Calculated properties

compound, system, functional, remark, result
monoclinic Ga2O3, "Sb-for-Ga substitution, charge +1, spin 1/2, on the Ga site with 6 O at a mean 2.00 Å, about Cs symmetry, nucleus: Ga with 4 O at 1.82 to 1.86 Å, 3.37 Å from the atom with the most spin, mean of 2 alike", HSE, this charge is never the stable one, quadrupole coupling eQVzz/h of ⁶⁹Ga 17.1 MHz; field-gradient asymmetry η 0.20; net spin on the atom (in its Voronoi cell) 0.005 electrons; net s spin on the atom (in its PAW sphere) 0.002 electrons; net p spin on the atom (in its PAW sphere) 0.002 electrons; net d spin on the atom (in its PAW sphere) 0.001 electrons
GaN, "Re-for-Ga substitution, charge +3, spin 1/2, about Cs symmetry, nucleus: Ga with 4 N at 1.91 to 2.05 Å, 3.28 Å from the atom with the most spin, mean of 4 alike", r2SCAN on HSE06 geometries, -, quadrupole coupling eQVzz/h of ⁶⁹Ga 38.2 MHz; net spin on the atom (in its Voronoi cell) 0.013 electrons